Simulation summary

We ran DFT (r2SCAN) on Mg₃Y₂LuIr₂Au (Amm2, no. 38) and found that its average nearest-neighbor distance around Lu (CN = 11) is 3.131 Å.